{"compound": "β-Si3N4(0001) with 6.0 NH2 and 6.0 NH per nm²", "system": "etch step (*N)SiF3 + HF(g) + H2O(g) → *NH + H2O(g) + SiF4(g) (HF breaking the last Si-N back bond, with H2O as the proton's relay; once the site has reacted with 2 HF; the site also has a dative bond), 1.50 nm² cell", "method": "transition-state theory on ωB97M-V//r²SCAN+rVV10", "remark": "r2SCAN+rVV10 missed its lab check on barriers; the reference surface relaxed to a lower form", "log10 of the rate constant of crossing the barrier in s⁻¹ (from the adsorbed state, 25 °C)": -10.2, "log10 of the rate constant of crossing the barrier in s⁻¹ (from the adsorbed state, 250 °C)": -0.3, "log10 of the rate constant of crossing the barrier in s⁻¹ (from the adsorbed state, 600 °C)": 4.9}
{"compound": "Ge-terminated Si(001)-2×1, otherwise clean", "system": "reaction CH2* → CH* + H* (decomposition of an adsorbed fragment; the group's H moves to a surface Ge atom that is two bonds from its site) bridging the two atoms of one dimer (Ge and Ge), A_cell = 2.36 nm²", "method": "transition-state theory on rev-vdW-DF2//r²SCAN+rVV10", "remark": "r2SCAN+rVV10 missed its lab check on barriers", "log10 of the rate constant of crossing the barrier in s⁻¹ (400 °C)": -4.6, "log10 of the rate constant of crossing the barrier in s⁻¹ (600 °C)": -0.5, "log10 of the rate constant of crossing the barrier in s⁻¹ (800 °C)": 2.1, "log10 of the rate constant of crossing the barrier in s⁻¹ (1000 °C)": 3.9}
{"compound": "α-cristobalite SiO₂(101) slab with 4.9 single Si–OH groups per square nanometer of surface", "system": "reaction OH* + NH3 → NH2* + H2O (surface group's replacement), A_cell = 1.63 nm²", "method": "transition-state theory on r²SCAN+rVV10", "remark": "not checked against measurements; a higher saddle may lie on the way", "log10 of the rate constant of crossing the barrier in s⁻¹ (from the adsorbed state, 300 °C)": -3.6, "log10 of the rate constant of crossing the barrier in s⁻¹ (from the adsorbed state, 400 °C)": -1.4}
{"compound": "H-passivated Ge(100)-(2×1), each dimer atom bonded to one H", "system": "reaction Ge-H* + SiCl4 → Ge-Cl* + SiHCl3 (ligand's swap with surface hydrogen), in-plane supercell area 1.28 nm²", "method": "transition-state theory on ωB97M-V//r²SCAN+rVV10 with a CCSD(T) cluster correction", "remark": "not checked against measurements", "log10 of the rate constant of crossing the barrier in s⁻¹ (from the adsorbed state, 300 °C)": -3.3, "log10 of the rate constant of crossing the barrier in s⁻¹ (from the adsorbed state, 400 °C)": -1.0}
{"compound": "hydroxylated β-Ga2O3(010), with 5.8 terminal OH and 5.8 bridging OH per nm²", "system": "reaction O-ZnMe* + H2O → O-Zn(OH)* + CH4 (co-reactant's ligand exchange; following O-H* + ZnMe2 → O-ZnMe* + CH4; the grafted Zn is bonded to one O and two OH of the surface), 1.37 nm² cell", "method": "transition-state theory on HSE06-D3(BJ)//r²SCAN+rVV10", "remark": "r2SCAN+rVV10 missed its lab check on barriers", "log10 of the rate constant of crossing the barrier in s⁻¹ (from the adsorbed state, 300 °C)": 3.2, "log10 of the rate constant of crossing the barrier in s⁻¹ (from the adsorbed state, 400 °C)": 4.6}
{"compound": "otherwise clean GaAs(111)A-2×2", "system": "reaction C2H5* + H* → C2H6(g) (recombinative desorption) at two bonded surface atoms (Ga-C2H5 and As-H), in-plane supercell area 1.66 nm²", "method": "transition-state theory on rev-vdW-DF2//r²SCAN+rVV10", "remark": "r2SCAN+rVV10 missed its lab check on barriers; a higher saddle may lie on the way", "log10 of the rate constant of crossing the barrier in s⁻¹ (400 °C)": 3.8, "log10 of the rate constant of crossing the barrier in s⁻¹ (550 °C)": 5.5, "log10 of the rate constant of crossing the barrier in s⁻¹ (700 °C)": 6.7}
{"compound": "clean GaSb(110)", "system": "reaction Ga(C2H5)3(g) → Ga(C2H5)2* + C2H5* (dissociative adsorption; Ga(C2H5)2 goes to the Sb atom and C2H5 to the Ga atom) at two bonded surface atoms (bare Ga and bare Sb), 1.58 nm² cell", "method": "transition-state theory on ωB97M-V//r²SCAN+rVV10", "remark": "r2SCAN+rVV10 missed its lab check on barriers", "log10 of the rate constant of crossing the barrier in s⁻¹ (from the adsorbed state, 400 °C)": 9.5, "log10 of the rate constant of crossing the barrier in s⁻¹ (from the adsorbed state, 550 °C)": 9.9, "log10 of the rate constant of crossing the barrier in s⁻¹ (from the adsorbed state, 700 °C)": 10.3}
{"compound": "otherwise Cl-terminated Si(001)-(2×1)", "system": "reaction GeH3SiH3(g) → GeH2SiH3* + H* (dissociative adsorption) at the two atoms of one dimer (bare Si and bare Si), A_cell = 2.36 nm²", "method": "transition-state theory on r²SCAN+rVV10", "remark": "this method missed its lab check on barriers", "log10 of the rate constant of crossing the barrier in s⁻¹ (from the adsorbed state, 800 °C)": 10.9, "log10 of the rate constant of crossing the barrier in s⁻¹ (from the adsorbed state, 1000 °C)": 11.1}